| compound | symmetry | system | functional | remark | result |
|---|---|---|---|---|---|
| demicheleite-(Br) (BiSBr) | Pnma | biaxially strained by -1.5% in the (100) plane | PBE+D3(BJ) | - | maximum first-shell bond length around sulfur 2.718 Å; out-of-plane strain ε⊥ for the (100) orientation 1.276 % |
| WS2 | P21/c | uniaxially strained by -2% along [001] | PBEsol | doubtful | maximum first-shell bond length around sulfur 2.697 Å |
| InBiS2Te | Imm2 | - | PBE | - | maximum first-shell bond length around sulfur 2.733 Å |
| Pb6S5Se | C2/m | biaxially strained by -3% in the (100) plane | PBEsol | - | maximum first-shell bond length around sulfur 2.971 Å; out-of-plane strain ε⊥ for the (100) orientation 2.403 % |